| crystal | symmetry | case | theory | result |
|---|---|---|---|---|
| iridium monosilicide (IrSi) | Pm-3m | - | rMS-RPBEl | density of states within about 0.2 eV of the Fermi level 1.138 states/eV per atom; mean Fermi velocity 3.254 10⁵ m/s |
| CoPd2 | Immm | +2.25% biaxial strain in the (001) plane | DFT (LDA) | density of states within about 0.2 eV of the Fermi level 0.957 states/eV per atom; mean Fermi velocity 3.314 10⁵ m/s; spin polarisation near the Fermi level -69.14 %; largest spin moment on one atom 1.960 μB; magnetocrystalline anisotropy (positive for an easy axis) 0.063 meV/atom; magnetocrystalline anisotropy per volume (positive for an easy axis) 0.761 MJ/m³ |
| PdCo2B | Cmcm | - | DFT-r2SCAN | density of states within about 0.2 eV of the Fermi level 0.608 states/eV per atom; spin polarisation near the Fermi level -45.74 %; largest spin moment on one atom 1.573 μB |
| Sr4InSi3 | Pmm2 | - | DFT-r2SCAN | density of states within about 0.2 eV of the Fermi level 0.237 states/eV per atom |